Relaxed structures from a DFT study of Ru on Zr's site at the prismatic ⟨a⟩ edge dislocation in Zr (P63/mmc)

They can include metastable forms and reference structures, such as a clean host or a free molecule. Learned potentials proposed many of the starting structures, and made any amorphous part.

The defect in the dipole's cell (RuZr647), relaxed in PBEsol with the first 416 atoms held:
648
Lattice="42.8226 0 0 1.4974 33.2304 0 0 0 10.2462" pbc="T T T"
Zr 25.672 1.623 0.001
Zr 22.397 1.718 0.001
Zr 38.797 1.658 0.001
Zr 19.105 1.843 0.001
Zr 42.098 1.768 0.001
Zr 2.595 1.905 0.001
Zr 5.899 1.98 0.001
Zr 9.207 1.999 0
Zr 12.515 1.992 0
Zr 15.815 1.95 0.001
Zr 27.325 4.314 0.002
Zr 30.59 4.271 0.002
Zr 33.858 4.281 0.002
Zr 37.131 4.336 0.002
Zr 24.057 4.397 0.002
Zr 40.414 4.427 0.001
Zr 20.778 4.509 0.001
Zr 0.894 4.551 0.001
Zr 17.471 4.646 0.001
Zr 4.231 4.682 0.001
Zr 7.544 4.727 0
Zr 10.853 4.735 0
Zr 14.162 4.714 0.001
Zr 28.981 7.032 0.002
Zr 32.212 7.011 0.002
Zr 35.45 7.041 0.002
Zr 25.745 7.098 0.002
Zr 38.702 7.116 0.001
Zr 22.488 7.199 0.002
Zr 41.988 7.227 0.001
Zr 19.185 7.325 0.002
Zr 2.51 7.369 0
Zr 5.886 7.537 -0.001
Zr 15.815 7.493 0.002
Zr 9.193 7.571 0
Zr 12.492 7.559 0
Zr 27.467 9.833 0.002
Zr 30.615 9.784 0.002
Zr 33.768 9.786 0.002
Zr 36.917 9.84 0.002
Zr 24.33 9.92 0.002
Zr 40.05 9.937 0.001
Zr 21.213 10.041 0.002
Zr 43.151 10.082 0
Zr 18.153 10.219 0.001
Zr 3.355 10.304 0
Zr 6.324 10.525 0
Zr 15.158 10.459 0
Zr 9.267 10.57 -0.001
Zr 12.204 10.558 0.001
Zr 22.896 12.801 0.002
Zr 41.447 12.831 0.001
Zr 1.659 13.036 0
Zr 19.847 12.976 0.001
Zr 4.687 13.236 0
Zr 16.818 13.181 0.001
Zr 7.727 13.33 0
Zr 10.751 13.344 0
Zr 13.777 13.309 0.001
Zr 21.46 15.733 0.001
Zr 18.414 15.911 0.001
Zr 3.085 15.954 0
Zr 15.351 16.044 0
Zr 6.154 16.076 0
Zr 9.221 16.135 0
Zr 12.281 16.124 0
Zr 19.999 18.65 0.001
Zr 4.565 18.797 0
Zr 16.923 18.771 0
Zr 7.654 18.88 0
Zr 10.747 18.906 0
Zr 13.839 18.861 0
Zr 18.519 21.497 0
Zr 6.061 21.604 0
Zr 12.302 21.647 0
Zr 15.416 21.59 0
Zr 9.18 21.653 0
Zr 20.145 24.205 0
Zr 4.434 24.31 0.001
Zr 17.028 24.303 0
Zr 7.579 24.374 0
Zr 10.735 24.395 0
Zr 13.888 24.37 0
Zr 2.624 26.989 0.001
Zr 18.805 26.991 0
Zr 5.873 27.066 0.001
Zr 9.109 27.109 0
Zr 12.341 27.111 0
Zr 15.57 27.069 0
Zr 20.538 29.638 0
Zr 4.163 29.723 0.001
Zr 17.263 29.738 0
Zr 7.441 29.791 0
Zr 10.717 29.817 0
Zr 13.992 29.8 0
Zr 41.984 32.232 0.001
Zr 22.217 32.285 0.001
Zr 2.478 32.367 0.001
Zr 18.929 32.405 0.001
Zr 5.774 32.464 0.001
Zr 9.064 32.509 0
Zr 12.359 32.514 0
Zr 15.648 32.483 0.001
Zr 24.01 0.812 2.562
Zr 20.722 0.927 2.562
Zr 40.465 0.885 2.563
Zr 0.959 1.019 2.562
Zr 17.437 1.04 2.562
Zr 4.252 1.104 2.562
Zr 7.548 1.144 2.562
Zr 10.858 1.146 2.562
Zr 14.158 1.115 2.562
Zr 28.945 3.427 2.563
Zr 32.221 3.416 2.563
Zr 35.497 3.45 2.563
Zr 25.674 3.481 2.563
Zr 38.778 3.525 2.563
Zr 22.4 3.577 2.563
Zr 42.074 3.641 2.563
Zr 19.111 3.702 2.562
Zr 2.565 3.772 2.562
Zr 5.868 3.815 2.562
Zr 9.192 3.811 2.562
Zr 12.52 3.81 2.562
Zr 15.829 3.793 2.562
Zr 30.59 6.118 2.563
Zr 33.822 6.127 2.563
Zr 24.126 6.227 2.563
Zr 27.36 6.154 2.563
Zr 37.06 6.177 2.563
Zr 20.871 6.325 2.563
Zr 40.314 6.259 2.563
Zr 0.78 6.364 2.562
Zr 4.149 6.444 2.561
Zr 7.514 6.436 2.561
Zr 10.855 6.436 2.562
Zr 14.204 6.439 2.563
Zr 17.565 6.43 2.563
Zr 32.183 8.837 2.564
Zr 25.886 8.916 2.563
Zr 29.029 8.854 2.564
Zr 35.339 8.866 2.564
Zr 38.481 8.937 2.563
Zr 22.765 9.011 2.563
Zr 41.598 9.038 2.562
Zr 19.672 9.122 2.563
Zr 1.852 9.156 2.561
Zr 7.788 9.242 2.561
Zr 10.742 9.245 2.56
Zr 13.693 9.245 2.559
Zr 4.849 9.253 2.56
Zr 16.643 9.253 2.563
Zr 24.39 11.719 2.563
Zr 39.957 11.738 2.563
Zr 21.299 11.835 2.563
Zr 43.042 11.869 2.562
Zr 3.256 12.031 2.561
Zr 18.245 11.991 2.562
Zr 6.252 12.135 2.561
Zr 9.245 12.12 2.561
Zr 12.247 12.128 2.562
Zr 15.234 12.129 2.562
Zr 22.905 14.56 2.562
Zr 19.847 14.716 2.562
Zr 1.649 14.751 2.562
Zr 4.686 14.91 2.562
Zr 16.806 14.877 2.562
Zr 7.721 14.977 2.562
Zr 10.741 14.984 2.562
Zr 13.764 14.97 2.562
Zr 21.44 17.472 2.562
Zr 18.396 17.64 2.562
Zr 3.083 17.668 2.562
Zr 6.146 17.778 2.561
Zr 9.209 17.829 2.561
Zr 12.265 17.821 2.561
Zr 15.333 17.754 2.562
Zr 20.008 20.408 2.561
Zr 16.929 20.532 2.562
Zr 4.534 20.555 2.562
Zr 7.631 20.631 2.562
Zr 13.832 20.615 2.561
Zr 10.731 20.654 2.562
Zr 18.584 23.295 2.561
Zr 6 23.404 2.562
Zr 12.303 23.443 2.561
Zr 15.45 23.387 2.561
Zr 9.15 23.45 2.561
Zr 20.449 26.014 2.561
Zr 4.234 26.131 2.562
Zr 17.187 26.119 2.561
Zr 7.483 26.199 2.562
Zr 10.718 26.221 2.562
Zr 13.95 26.192 2.561
Zr 2.528 28.824 2.562
Zr 18.88 28.819 2.561
Zr 5.808 28.908 2.562
Zr 15.611 28.906 2.561
Zr 9.079 28.956 2.562
Zr 12.346 28.957 2.561
Zr 23.836 31.37 2.562
Zr 20.542 31.496 2.562
Zr 43.67 31.486 2.562
Zr 4.143 31.59 2.562
Zr 17.265 31.596 2.562
Zr 7.425 31.656 2.562
Zr 10.708 31.683 2.562
Zr 13.991 31.662 2.562
Zr 25.672 1.623 5.125
Zr 22.397 1.718 5.124
Zr 38.797 1.658 5.125
Zr 19.105 1.843 5.124
Zr 42.098 1.768 5.124
Zr 2.595 1.905 5.124
Zr 5.899 1.98 5.124
Zr 9.207 1.999 5.123
Zr 12.515 1.992 5.123
Zr 15.815 1.95 5.124
Zr 27.325 4.314 5.125
Zr 30.59 4.271 5.125
Zr 33.857 4.28 5.125
Zr 37.131 4.336 5.125
Zr 24.057 4.397 5.125
Zr 40.414 4.427 5.124
Zr 20.778 4.509 5.124
Zr 0.894 4.551 5.124
Zr 17.471 4.646 5.124
Zr 4.231 4.682 5.124
Zr 7.544 4.728 5.123
Zr 10.853 4.735 5.123
Zr 14.162 4.714 5.124
Zr 28.981 7.032 5.125
Zr 32.212 7.011 5.125
Zr 35.45 7.041 5.125
Zr 25.745 7.098 5.125
Zr 38.702 7.116 5.125
Zr 22.489 7.199 5.125
Zr 41.988 7.227 5.124
Zr 19.185 7.325 5.125
Zr 2.51 7.369 5.123
Zr 5.886 7.537 5.122
Zr 15.815 7.493 5.125
Zr 9.193 7.571 5.123
Zr 12.492 7.559 5.123
Zr 27.467 9.833 5.125
Zr 30.615 9.784 5.125
Zr 33.768 9.786 5.125
Zr 36.917 9.84 5.125
Zr 24.33 9.92 5.125
Zr 40.05 9.937 5.124
Zr 21.213 10.041 5.125
Zr 43.151 10.082 5.123
Zr 18.153 10.219 5.124
Zr 3.355 10.304 5.123
Zr 6.324 10.525 5.123
Zr 15.158 10.459 5.123
Zr 9.267 10.57 5.123
Zr 12.204 10.558 5.124
Zr 22.896 12.801 5.125
Zr 41.447 12.831 5.124
Zr 1.659 13.036 5.123
Zr 19.847 12.975 5.125
Zr 4.687 13.236 5.123
Zr 16.818 13.181 5.124
Zr 7.727 13.33 5.123
Zr 10.75 13.344 5.123
Zr 13.776 13.309 5.124
Zr 21.46 15.733 5.124
Zr 18.414 15.911 5.124
Zr 3.085 15.954 5.123
Zr 15.351 16.044 5.124
Zr 6.154 16.076 5.123
Zr 9.221 16.135 5.123
Zr 12.281 16.124 5.123
Zr 19.999 18.65 5.124
Zr 4.565 18.797 5.123
Zr 16.923 18.771 5.124
Zr 7.654 18.88 5.123
Zr 10.747 18.906 5.123
Zr 13.839 18.861 5.123
Zr 18.519 21.497 5.123
Zr 6.061 21.604 5.123
Zr 12.302 21.647 5.123
Zr 15.416 21.59 5.123
Zr 9.18 21.653 5.123
Zr 20.145 24.205 5.123
Zr 4.434 24.31 5.124
Zr 17.028 24.303 5.123
Zr 7.579 24.374 5.123
Zr 10.735 24.395 5.123
Zr 13.888 24.37 5.123
Zr 2.624 26.989 5.124
Zr 18.805 26.991 5.123
Zr 5.873 27.066 5.124
Zr 9.109 27.109 5.123
Zr 12.341 27.111 5.123
Zr 15.57 27.069 5.123
Zr 20.538 29.638 5.123
Zr 4.163 29.723 5.124
Zr 17.263 29.738 5.123
Zr 7.441 29.791 5.123
Zr 10.717 29.817 5.123
Zr 13.992 29.8 5.123
Zr 41.984 32.232 5.124
Zr 22.217 32.285 5.124
Zr 2.478 32.367 5.124
Zr 18.929 32.405 5.124
Zr 5.774 32.464 5.124
Zr 9.064 32.509 5.124
Zr 12.359 32.514 5.123
Zr 15.648 32.483 5.124
Zr 24.01 0.812 7.685
Zr 20.722 0.927 7.685
Zr 40.465 0.885 7.686
Zr 0.959 1.019 7.685
Zr 17.437 1.04 7.685
Zr 4.252 1.104 7.685
Zr 7.547 1.144 7.685
Zr 10.857 1.146 7.685
Zr 14.158 1.115 7.685
Zr 28.945 3.427 7.686
Zr 32.221 3.416 7.686
Zr 35.497 3.45 7.686
Zr 25.674 3.481 7.686
Zr 38.778 3.526 7.686
Zr 22.4 3.577 7.686
Zr 42.074 3.641 7.686
Zr 19.111 3.702 7.685
Zr 2.565 3.772 7.686
Zr 5.868 3.815 7.685
Zr 9.192 3.811 7.685
Zr 12.52 3.81 7.685
Zr 15.829 3.793 7.685
Zr 30.59 6.118 7.686
Zr 33.822 6.127 7.686
Zr 24.126 6.227 7.686
Zr 27.36 6.154 7.686
Zr 37.06 6.177 7.686
Zr 20.871 6.325 7.686
Zr 40.314 6.259 7.686
Zr 0.78 6.364 7.685
Zr 4.149 6.444 7.684
Zr 7.513 6.436 7.684
Zr 10.855 6.436 7.685
Zr 14.203 6.439 7.686
Zr 17.565 6.43 7.686
Zr 32.183 8.837 7.687
Zr 25.886 8.916 7.686
Zr 29.029 8.854 7.687
Zr 35.339 8.866 7.687
Zr 38.481 8.937 7.686
Zr 22.765 9.011 7.686
Zr 41.598 9.038 7.685
Zr 19.672 9.122 7.686
Zr 1.852 9.156 7.684
Zr 7.788 9.242 7.684
Zr 10.742 9.245 7.683
Zr 13.693 9.245 7.682
Zr 4.849 9.253 7.683
Zr 16.643 9.253 7.686
Zr 24.39 11.719 7.686
Zr 39.957 11.738 7.686
Zr 21.299 11.835 7.686
Zr 43.042 11.869 7.685
Zr 3.256 12.031 7.684
Zr 18.245 11.991 7.685
Zr 6.252 12.135 7.684
Zr 9.245 12.12 7.684
Zr 12.247 12.129 7.685
Zr 15.234 12.129 7.685
Zr 22.905 14.56 7.686
Zr 19.847 14.716 7.685
Zr 1.649 14.751 7.685
Zr 4.686 14.91 7.685
Zr 16.806 14.877 7.685
Zr 7.721 14.977 7.685
Zr 10.741 14.984 7.685
Zr 13.764 14.969 7.685
Zr 21.44 17.472 7.685
Zr 18.396 17.64 7.685
Zr 3.083 17.668 7.685
Zr 6.146 17.778 7.684
Zr 9.209 17.829 7.684
Zr 12.265 17.821 7.684
Zr 15.333 17.754 7.685
Zr 20.008 20.408 7.684
Zr 16.929 20.532 7.684
Zr 4.534 20.555 7.685
Zr 7.631 20.631 7.685
Zr 13.832 20.615 7.684
Zr 10.731 20.654 7.685
Zr 18.584 23.295 7.684
Zr 6 23.404 7.685
Zr 12.303 23.443 7.684
Zr 15.45 23.387 7.684
Zr 9.15 23.45 7.684
Zr 20.449 26.014 7.684
Zr 4.234 26.131 7.685
Zr 17.187 26.119 7.684
Zr 7.483 26.199 7.685
Zr 10.719 26.221 7.684
Zr 13.95 26.192 7.684
Zr 2.528 28.824 7.685
Zr 18.88 28.819 7.685
Zr 5.808 28.908 7.685
Zr 15.611 28.906 7.684
Zr 9.079 28.956 7.684
Zr 12.346 28.957 7.685
Zr 23.836 31.37 7.685
Zr 20.542 31.496 7.685
Zr 43.67 31.486 7.686
Zr 4.143 31.59 7.685
Zr 17.265 31.596 7.685
Zr 7.425 31.656 7.685
Zr 10.708 31.683 7.685
Zr 13.991 31.662 7.685
Zr 32.235 1.546 -0.001
Zr 28.95 1.558 0.003
Zr 35.515 1.582 0.002
Zr 29.079 12.617 0.003
Zr 32.174 12.571 -0.001
Zr 25.98 12.691 0.002
Zr 38.376 12.687 -0.001
Zr 30.652 15.419 0
Zr 27.58 15.478 0.007
Zr 24.509 15.575 0.004
Zr 42.864 15.773 0.002
Zr 26.107 18.342 0.008
Zr 29.165 18.271 0.017
Zr 32.195 18.281 0.002
Zr 38.236 18.31 0.005
Zr 23.058 18.492 0.001
Zr 27.701 21.089 0.004
Zr 24.669 21.219 0.003
Zr 21.612 21.375 0.003
Zr 2.957 21.516 0.001
Zr 26.276 23.957 0.017
Zr 29.243 24.006 0.03
Zr 23.243 24.092 0.004
Zr 40.983 24.099 0.017
Zr 25.361 26.786 0.008
Zr 28.712 26.804 0.005
Zr 32.094 26.76 0.008
Zr 35.418 26.756 0.033
Zr 22.06 26.891 0.002
Zr 42.164 26.877 0.012
Zr 27.1 29.436 0.007
Zr 30.436 29.398 0.015
Zr 37.079 29.388 0.009
Zr 23.824 29.513 0.001
Zr 43.694 29.612 0.002
Zr 28.786 32.097 0.003
Zr 32.091 32.076 0.002
Zr 35.398 32.081 0.001
Zr 38.684 32.129 0.002
Zr 25.498 32.182 0.002
Zr 30.715 21.145 0.055
Zr 33.773 21.172 0.066
Zr 37.938 23.93 0.077
Zr 32.216 23.929 0.181
Ru 33.324 22.676 2.403
Zr 35.194 19.833 2.541
Zr 38.197 20.085 2.546
Zr 35.985 22.74 2.52
Zr 27.294 0.739 2.563
Zr 30.59 0.714 2.564
Zr 33.876 0.722 2.562
Zr 37.164 0.775 2.563
Zr 27.494 11.636 2.564
Zr 30.606 11.58 2.563
Zr 33.732 11.584 2.561
Zr 36.85 11.643 2.561
Zr 32.16 14.318 2.56
Zr 29.072 14.377 2.566
Zr 35.254 14.361 2.556
Zr 25.988 14.456 2.566
Zr 38.344 14.451 2.558
Zr 41.421 14.585 2.561
Zr 30.642 17.122 2.565
Zr 33.673 17.081 2.553
Zr 27.567 17.195 2.57
Zr 36.755 17.159 2.552
Zr 24.496 17.309 2.566
Zr 39.826 17.325 2.556
Zr 42.862 17.515 2.56
Zr 29.149 19.947 2.578
Zr 32.14 19.925 2.554
Zr 26.105 20.042 2.571
Zr 23.065 20.231 2.563
Zr 41.205 20.266 2.556
Zr 1.441 20.437 2.56
Zr 27.765 22.759 2.575
Zr 39.367 22.947 2.555
Zr 24.758 22.988 2.564
Zr 21.701 23.169 2.563
Zr 42.504 23.182 2.558
Zr 2.834 23.317 2.562
Zr 33.736 25.476 2.577
Zr 27.121 25.722 2.568
Zr 30.386 25.736 2.555
Zr 37.077 25.75 2.562
Zr 23.75 25.888 2.566
Zr 40.414 25.888 2.559
Zr 43.776 26.023 2.562
Zr 28.762 28.533 2.571
Zr 32.126 28.481 2.559
Zr 35.362 28.488 2.565
Zr 25.465 28.571 2.567
Zr 38.72 28.555 2.561
Zr 22.161 28.706 2.562
Zr 42.052 28.712 2.562
Zr 30.439 31.238 2.563
Zr 33.739 31.22 2.564
Zr 37.034 31.246 2.563
Zr 27.12 31.28 2.565
Zr 40.344 31.342 2.562
Zr 30.776 22.71 2.675
Zr 33.694 21.286 4.826
Zr 37.945 23.93 5.039
Zr 32.234 1.546 5.128
Zr 28.949 1.559 5.125
Zr 35.515 1.583 5.124
Zr 29.078 12.616 5.126
Zr 32.173 12.57 5.123
Zr 35.276 12.605 5.122
Zr 25.98 12.691 5.126
Zr 38.376 12.689 5.122
Zr 30.651 15.419 5.126
Zr 33.689 15.392 5.121
Zr 36.762 15.45 5.12
Zr 27.578 15.477 5.13
Zr 24.508 15.574 5.126
Zr 39.821 15.584 5.116
Zr 42.861 15.775 5.119
Zr 35.176 18.201 5.113
Zr 26.104 18.341 5.132
Zr 29.157 18.262 5.126
Zr 32.196 18.275 5.117
Zr 38.215 18.324 5.088
Zr 23.057 18.491 5.127
Zr 41.254 18.515 5.12
Zr 1.489 18.68 5.125
Zr 27.697 21.093 5.149
Zr 36.644 21.056 5.07
Zr 24.668 21.22 5.127
Zr 39.642 21.229 5.141
Zr 21.611 21.375 5.124
Zr 42.689 21.394 5.12
Zr 2.957 21.516 5.121
Zr 26.271 23.958 5.13
Zr 29.217 24.008 5.108
Zr 23.243 24.092 5.129
Zr 40.982 24.1 5.101
Zr 1.281 24.214 5.123
Zr 38.814 26.748 5.134
Zr 25.363 26.786 5.13
Zr 28.708 26.805 5.14
Zr 32.083 26.774 5.099
Zr 35.411 26.768 5.102
Zr 22.06 26.891 5.124
Zr 42.162 26.877 5.111
Zr 27.099 29.439 5.13
Zr 30.428 29.405 5.115
Zr 33.761 29.41 5.139
Zr 37.079 29.389 5.117
Zr 23.823 29.513 5.127
Zr 40.377 29.465 5.125
Zr 43.694 29.612 5.123
Zr 28.785 32.1 5.125
Zr 32.089 32.077 5.127
Zr 35.398 32.084 5.125
Zr 38.684 32.129 5.124
Zr 25.497 32.183 5.125
Zr 30.691 21.086 5.18
Zr 32.143 24 5.178
Zr 35.106 24.006 5.26
Zr 35.156 19.878 7.644
Zr 33.609 22.653 7.607
Zr 27.293 0.738 7.687
Zr 30.582 0.713 7.687
Zr 33.885 0.721 7.686
Zr 37.166 0.775 7.686
Zr 27.494 11.636 7.687
Zr 30.605 11.578 7.686
Zr 33.732 11.582 7.684
Zr 36.85 11.642 7.684
Zr 32.155 14.316 7.683
Zr 29.07 14.375 7.688
Zr 35.258 14.364 7.68
Zr 38.349 14.45 7.681
Zr 25.987 14.458 7.689
Zr 41.424 14.579 7.683
Zr 30.636 17.122 7.689
Zr 33.675 17.103 7.675
Zr 27.573 17.194 7.695
Zr 36.763 17.17 7.674
Zr 24.499 17.307 7.69
Zr 39.821 17.301 7.674
Zr 42.863 17.499 7.681
Zr 29.177 19.928 7.715
Zr 32.208 19.923 7.685
Zr 26.107 20.043 7.696
Zr 38.207 19.993 7.657
Zr 23.067 20.234 7.686
Zr 41.241 20.255 7.678
Zr 1.454 20.447 7.682
Zr 36.582 22.638 7.669
Zr 30.691 22.697 7.74
Zr 27.764 22.772 7.71
Zr 24.769 22.993 7.689
Zr 39.47 23.048 7.683
Zr 21.703 23.167 7.687
Zr 42.523 23.195 7.683
Zr 2.845 23.316 7.685
Zr 37.035 25.645 7.684
Zr 27.116 25.722 7.696
Zr 30.422 25.696 7.681
Zr 33.712 25.71 7.68
Zr 23.747 25.891 7.69
Zr 40.507 25.909 7.684
Zr 43.792 26.036 7.684
Zr 28.768 28.53 7.694
Zr 32.072 28.49 7.684
Zr 35.425 28.492 7.69
Zr 38.72 28.55 7.684
Zr 25.47 28.566 7.69
Zr 22.16 28.706 7.686
Zr 42.062 28.707 7.685
Zr 30.427 31.229 7.688
Zr 33.743 31.235 7.687
Zr 37.046 31.241 7.686
Zr 27.117 31.278 7.689
Zr 40.349 31.344 7.685
Zr 35.1 23.988 10.03
Zr 35.277 12.605 10.243
Zr 33.69 15.39 10.237
Zr 36.767 15.448 10.237
Zr 39.827 15.58 10.244
Zr 35.194 18.197 10.227
Zr 41.263 18.508 10.24
Zr 1.491 18.679 10.241
Zr 36.689 21.014 10.24
Zr 39.653 21.22 10.211
Zr 42.693 21.392 10.242
Zr 1.283 24.215 10.245
Zr 38.813 26.749 10.231
Zr 33.754 29.404 10.235
Zr 40.377 29.465 10.244
